| Crystal | System | Method | Remark | Number of broken bonds remaining in the slab |
|---|---|---|---|---|
| bare W(100) | one impact of a neutral 25 eV He atom, incident along the normal, on a line that passes 1.19 Å from W at the top and 1.11 Å from W 1.5 Å below the top, slab at 0 K | r2SCAN molecular dynamics | not checked against measurements; one trajectory, not a mean | 0.00 |